First-principles data

* decomposition of adsorbed SiClN(C(CH3)(NCH3))(CH3) to adsorbed N,N'-dimethylacetamidinate and adsorbed SiCl over Si-terminated NiSi2(111), Me-amd: N,N'-dimethylacetamidinate: optB88-vdW//rev-vdW-DF2 (remark: the same calculation in rev-vdW-DF2 missed its lab check) intrinsic activation energy of the surface step, from the adsorbed reactant 0.84 eV
* elementary step Ir(CO)2* + * → Ir(CO)* + CO* on Ir(211): RPBE//rev-vdW-DF2 intrinsic activation energy of the surface step, from the adsorbed reactant 0.05 eV
* *CoHCl → *CoCl + *H over Co(0001): RPBE//rev-vdW-DF2 intrinsic activation energy of the surface step, from the adsorbed reactant 0.18 eV
* *CCHC(C)O → *CCHCC + *O over Ru(10-11): r2SCAN+rVV10//rev-vdW-DF2 (remark: the same calculation in rev-vdW-DF2 missed its lab check) intrinsic activation energy of the surface step, from the adsorbed reactant 1.20 eV
* dissociation of adsorbed CH3C(CH)OH into adsorbed CH3C(CH)O and H on the Al/Co-terminated CoAl(110) surface: rev-vdW-DF2 (remark: this method missed its lab check) intrinsic activation energy of the surface step, from the adsorbed reactant 0.42 eV
* surface decomposition of SiBr2Cl2* to SiBrCl2* + Br* on the Si termination of TaSi2(10-12): RPBE//rev-vdW-DF2 (remark: the reactant is unbound in this method, so this means little) intrinsic activation energy of the surface step, from the adsorbed reactant 0.61 eV
* the reaction CH3CH* → CH2CH* + H* on Al/Ni-terminated NiAl(110): rev-vdW-DF2 (remark: this method missed its lab check) intrinsic activation energy of the surface step, from the adsorbed reactant 0.60 eV
* reaction Ti(N(CH3)2)* → Ti(CH3NCH2)* + H* on Si-terminated C49-TiSi2(021) (axes a < c < b): optB88-vdW//rev-vdW-DF2 (remark: the same calculation in rev-vdW-DF2 missed its lab check; the barrier may be too low, as DFT didn't follow the whole path) intrinsic activation energy of the surface step, from the adsorbed reactant 1.05 eV
* elementary step CN_ads → C_ads + N_ads at the Si-terminated NbSi2(10-12) surface: r2SCAN+rVV10//rev-vdW-DF2 (remark: the same calculation in rev-vdW-DF2 missed its lab check; the surface itself rearranges; a much lower path may exist) intrinsic activation energy of the surface step, from the adsorbed reactant 1.54 eV
* *CH3CH2CH2 → *CH3CHCH2 + *H over Mo(110): r2SCAN+rVV10//rev-vdW-DF2 (remark: the same calculation in rev-vdW-DF2 missed its lab check) intrinsic activation energy of the surface step, from the adsorbed reactant 0.27 eV
* the reaction AlH2(acac)* → AlH(acac)* + H* on Al-terminated RuAl(100), acac: acetylacetonate: RPBE//rev-vdW-DF2 intrinsic activation energy of the surface step, from the adsorbed reactant 0.62 eV, transition-state energy relative to the gas-phase reactant -0.82 eV
* surface decomposition of TiF3* to TiF2* + F* on the Al termination of Al3Ti(110): r2SCAN+rVV10//rev-vdW-DF2 (remark: the same calculation in rev-vdW-DF2 missed its lab check; may include the slab's own magnetism) intrinsic activation energy of the surface step, from the adsorbed reactant 0.77 eV
* the reaction Mo(NH2)(CO)2* → Mo(NH)(CO)2* + H* on Mo/N-terminated β-Mo2N(001): rev-vdW-DF2 (remark: this method missed its lab check; the surface itself rearranges) intrinsic activation energy of the surface step, from the adsorbed reactant 1.89 eV
* the reaction AlH(CH3)2* → Al(CH3)2* + H* on Al-terminated θ-CuAl2(001) precovered with 15.7 Al per nm², 1.46 nm² cell: RPBE//rev-vdW-DF2 (remark: the surface itself rearranges) intrinsic activation energy of the surface step, from the adsorbed reactant 0.21 eV, reverse activation barrier from the separately adsorbed products 0.18 eV, transition-state energy relative to the gas-phase reactant -0.49 eV, coverage-induced shift of the transition-state energy from its clean-surface value, both relative to the gas phase 0.08 eV
* reaction cyclo[C(CH2CH3)(SiH2)CHCHCHCH]* → cyclo[C(CH2CH3)(SiH)CHCHCHCH]* + H* on Ni/Si-terminated NiSi(010) (axes b < a < c): optB88-vdW//rev-vdW-DF2 (remark: the same calculation in rev-vdW-DF2 missed its lab check) intrinsic activation energy of the surface step, from the adsorbed reactant 0.30 eV
* dissociation of adsorbed NH3 into adsorbed NH2 and H on CH2CHCH2-precovered Rh(111) (3.0 CH2CHCH2 per nm²), lateral cell area: 1.01 nm²: r2SCAN+rVV10//rev-vdW-DF2 (remark: the same calculation in rev-vdW-DF2 missed its lab check on clean surfaces' barriers; the slab's lower magnetic state isn't used) intrinsic activation energy of the surface step, from the adsorbed reactant 1.29 eV, reverse activation barrier from the separately adsorbed products 1.36 eV, transition-state energy relative to the gas-phase reactant 0.36 eV, coverage-induced shift of the transition-state energy from its clean-surface value, both relative to the gas phase 0.24 eV
* breakup of surface-bound SiH2OC(CH3)(CHC(CH3)(O)) into surface-bound acac and SiH2 fragments on the IrSi(011) slab terminated by silicon (bulk cell edges b < a < c), acac: acetylacetonate: RPBE//rev-vdW-DF2 (remark: the saddle is mainly another motion than the bond's breaking) intrinsic activation energy of the surface step, from the adsorbed reactant 1.03 eV
* the reaction acac* → CH3C(O)CHC(CH2)O* + H* on Al/Ir-terminated IrAl(110), acac: acetylacetonate: rev-vdW-DF2 (remark: this method missed its lab check) intrinsic activation energy of the surface step, from the adsorbed reactant 0.64 eV
* dissociation of adsorbed BBB into adsorbed B2 and B on the Al/Rh-terminated RhAl(110) surface: optB88-vdW//rev-vdW-DF2 (remark: the same calculation in rev-vdW-DF2 missed its lab check; the barrier may be too low, as DFT didn't follow the whole path) intrinsic activation energy of the surface step, from the adsorbed reactant 1.26 eV
* elementary step Al(C2H5)3Br* → Al(C2H5)3* + Br* on the Al-terminated (110) surface of γ-TiAl: r2SCAN+rVV10//rev-vdW-DF2 (remark: the same calculation in rev-vdW-DF2 missed its lab check; the slab's lower magnetic state isn't used) intrinsic activation energy of the surface step, from the adsorbed reactant 0.52 eV
* dissociation of adsorbed NH2 into adsorbed NH and an adsorbed H atom on Ni-terminated δ-Ni2Si(100) (axes b < a < c): rev-vdW-DF2 (remark: this method missed its lab check) intrinsic activation energy of the surface step, from the adsorbed reactant 1.53 eV
* surface decomposition of TaF2* to TaF* + F* on the Al termination of Al3Ta(110): optB88-vdW//rev-vdW-DF2 (remark: the same calculation in rev-vdW-DF2 missed its lab check; DFT didn't follow the whole path) intrinsic activation energy of the surface step, from the adsorbed reactant 0.61 eV
* surface decomposition of SiClF3* to SiF3* + Cl* on the Si termination of Mo3Si(110): r2SCAN+rVV10//rev-vdW-DF2 (remark: the same calculation in rev-vdW-DF2 missed its lab check) intrinsic activation energy of the surface step, from the adsorbed reactant 0.36 eV, transition-state energy relative to the gas-phase reactant 0.03 eV
* the reaction HCN* → CH* + N* on Si-terminated HfSi(210) (axes b < c < a): RPBE//rev-vdW-DF2 intrinsic activation energy of the surface step, from the adsorbed reactant 0.79 eV, transition-state energy relative to the gas-phase reactant -0.18 eV
* dissociation step Mo(CO)2(a) → Mo(CO)(a) + CO(a) on the Si-terminated (10-11) slab of hexagonal MoSi2: optB88-vdW//rev-vdW-DF2 (remark: the same calculation in rev-vdW-DF2 missed its lab check; the surface itself rearranges; only an estimate, as no saddle converged) intrinsic activation energy of the surface step, from the adsorbed reactant 0.77 eV
* reaction Ti(cyclo[CCHCHCHCHCH])* → Ti* + cyclo[CCHCHCHCHCH]* on Si-terminated TiSi(210) (axes b < c < a): r2SCAN+rVV10//rev-vdW-DF2 (remark: the same calculation in rev-vdW-DF2 missed its lab check) intrinsic activation energy of the surface step, from the adsorbed reactant 2.15 eV
* H2O2(a) → 2 OH(a) over Ni(111): r2SCAN+rVV10//rev-vdW-DF2 (remark: the same calculation in rev-vdW-DF2 missed its lab check; the saddle is mainly another motion than the bond's breaking) intrinsic activation energy of the surface step, from the adsorbed reactant 0.05 eV, transition-state energy relative to the gas-phase reactant -0.67 eV